Calculated properties

ordered Ba0.5Sr0.5BeCl4 (R-3) was studied in r2SCAN+rVV10, where its quadrupole coupling size (Sr) equals 10.7 MHz, its highest NQR line (Sr) equals 1.78 MHz, its field gradient Vzz (Be) equals -0.086 ×10²¹ V/m², its field gradient's asymmetry (Be) equals 0.00, its quadrupole coupling size (Be) equals 0.110 MHz and its highest NQR line (Be) equals 0.055 MHz.